DFT results

a collision-limit estimate on ωB97M-V//PBE0-D3(BJ) run on gas-phase reaction Rh(MeCp)(cod) → Rh(MeCp) + cod, cod: 1,5-cyclooctadiene (remark: not checked against measurements; unsure, as CCSD(T) disagrees) finished: upper-limit estimate of log10(k_∞ / s⁻¹) at T = 200 °C = -15.9, upper-limit estimate of log10(k_∞ / s⁻¹) at T = 300 °C = -9.4, upper-limit estimate of log10(k_∞ / s⁻¹) at T = 400 °C = -4.8
a collision-limit estimate on ωB97M(2)//PBE0-D3(BJ) run on the gas-phase reaction BiH2(iBu) → BiH2 + iBu (remark: not checked against measurements) finished: upper-limit estimate of log10(k_∞ / s⁻¹) at T = 200 °C = -3.2, upper-limit estimate of log10(k_∞ / s⁻¹) at T = 300 °C = 0.6, upper-limit estimate of log10(k_∞ / s⁻¹) at T = 400 °C = 3.3
a collision-limit estimate on CCSD(T)//PBE0-D3(BJ) run on gas-phase reaction MoI4 → MoI3 + I (remark: not checked against measurements) finished: upper-limit estimate of log10(k_∞ / s⁻¹) at T = 200 °C = -6.7, upper-limit estimate of log10(k_∞ / s⁻¹) at T = 300 °C = -2.5, upper-limit estimate of log10(k_∞ / s⁻¹) at T = 400 °C = 0.4
a collision-limit estimate on ωB97M(2)//PBE0-D3(BJ) run on gas-phase reaction La(tBu)3 → La(tBu)2 + tBu (remark: not checked against measurements) finished: upper-limit estimate of log10(k_∞ / s⁻¹) at T = 200 °C = -5.4, upper-limit estimate of log10(k_∞ / s⁻¹) at T = 300 °C = -0.9, upper-limit estimate of log10(k_∞ / s⁻¹) at T = 400 °C = 2.2
a collision-limit estimate on r2SCAN-D4//PBE0-D3(BJ) run on gas-phase reaction Fe(dmap)3 → Fe(dmap)2 + dmap, dmap: 1-dimethylamino-2-propoxo (remark: not checked against measurements; a ground state's spin is unsure) finished: upper-limit estimate of log10(k_∞ / s⁻¹) at T = 200 °C = -7.8, upper-limit estimate of log10(k_∞ / s⁻¹) at T = 300 °C = -2.7, upper-limit estimate of log10(k_∞ / s⁻¹) at T = 400 °C = 0.9
a collision-limit estimate on ωB97M-V//PBE0-D3(BJ) run on gas-phase reaction TiCp2Et2 → TiCp2Et + Et (remark: not checked against measurements; unsure, as CCSD(T) disagrees) finished: upper-limit estimate of log10(k_∞ / s⁻¹) at T = 200 °C = 4.9, upper-limit estimate of log10(k_∞ / s⁻¹) at T = 300 °C = 7.7, upper-limit estimate of log10(k_∞ / s⁻¹) at T = 400 °C = 9.6
a collision-limit estimate on ωB97M(2)//PBE0-D3(BJ) run on gas-phase reaction Sb(NEt2)3 → Sb(NEt2)2 + NEt2 (remark: not checked against measurements) finished: upper-limit estimate of log10(k_∞ / s⁻¹) at T = 200 °C = -4.9, upper-limit estimate of log10(k_∞ / s⁻¹) at T = 300 °C = -0.4, upper-limit estimate of log10(k_∞ / s⁻¹) at T = 400 °C = 2.8
a collision-limit estimate on r2SCAN-D4//PBE0-D3(BJ) run on gas-phase reaction SiMe3(OtBu) → SiMe2(OtBu) + Me (remark: not checked against measurements) finished: upper-limit estimate of log10(k_∞ / s⁻¹) at T = 200 °C = -20.5, upper-limit estimate of log10(k_∞ / s⁻¹) at T = 300 °C = -13.6, upper-limit estimate of log10(k_∞ / s⁻¹) at T = 400 °C = -8.9
a collision-limit estimate on PBE0-D3(BJ) run on the gas-phase reaction InH3(NH2Me) → InH3 + MeNH2 (remark: not checked against measurements) finished: upper-limit estimate of log10(k_∞ / s⁻¹) at T = 200 °C = 7.6, upper-limit estimate of log10(k_∞ / s⁻¹) at T = 300 °C = 9.2, upper-limit estimate of log10(k_∞ / s⁻¹) at T = 400 °C = 10.3
a collision-limit estimate on ωB97M-V//PBE0-D3(BJ) run on the gas-phase reaction SiMe3(NHiPr) → SiMe3 + NHiPr (remark: not checked against measurements) finished: upper-limit estimate of log10(k_∞ / s⁻¹) at T = 200 °C = -28.4, upper-limit estimate of log10(k_∞ / s⁻¹) at T = 300 °C = -20.0, upper-limit estimate of log10(k_∞ / s⁻¹) at T = 400 °C = -14.1
a collision-limit estimate on r2SCAN-D4//PBE0-D3(BJ) run on gas-phase reaction SiH3(CH2Ph) → SiH3 + CH2Ph (remark: not checked against measurements) finished: upper-limit estimate of log10(k_∞ / s⁻¹) at T = 200 °C = -12.4, upper-limit estimate of log10(k_∞ / s⁻¹) at T = 300 °C = -7.0, upper-limit estimate of log10(k_∞ / s⁻¹) at T = 400 °C = -3.2
a collision-limit estimate on ωB97M(2)//PBE0-D3(BJ) run on gas-phase reaction HfCl3(OPh) → HfCl3 + OPh (remark: not checked against measurements) finished: upper-limit estimate of log10(k_∞ / s⁻¹) at T = 200 °C = -30.8, upper-limit estimate of log10(k_∞ / s⁻¹) at T = 300 °C = -22.2, upper-limit estimate of log10(k_∞ / s⁻¹) at T = 400 °C = -16.2
a collision-limit estimate on CCSD(T)//PBE0-D3(BJ) run on gas-phase reaction ZnH(SMe) → ZnH + SMe (remark: not checked against measurements) finished: upper-limit estimate of log10(k_∞ / s⁻¹) at T = 200 °C = -20.1, upper-limit estimate of log10(k_∞ / s⁻¹) at T = 300 °C = -13.6, upper-limit estimate of log10(k_∞ / s⁻¹) at T = 400 °C = -9.1
a collision-limit estimate on PBE0-D3(BJ) run on gas-phase reaction GaF3(OH2) → GaF3 + H2O (remark: not checked against measurements) finished: upper-limit estimate of log10(k_∞ / s⁻¹) at T = 200 °C = 5.5, upper-limit estimate of log10(k_∞ / s⁻¹) at T = 300 °C = 7.4, upper-limit estimate of log10(k_∞ / s⁻¹) at T = 400 °C = 8.7
a collision-limit estimate on PBE0-D3(BJ) run on the gas-phase reaction BCl3(OMe2) → BCl3 + Me2O (remark: not checked against measurements; at the collision or kT/h limit) finished: upper-limit estimate of log10(k_∞ / s⁻¹) at T = 200 °C = 13.0
a collision-limit estimate on ωB97M-V//PBE0-D3(BJ) run on gas-phase reaction ZrCl3(hmds) → ZrCl3 + hmds, hmds: bis(trimethylsilyl)amido (remark: not checked against measurements) finished: upper-limit estimate of log10(k_∞ / s⁻¹) at T = 200 °C = -28.9, upper-limit estimate of log10(k_∞ / s⁻¹) at T = 300 °C = -20.2, upper-limit estimate of log10(k_∞ / s⁻¹) at T = 400 °C = -14.2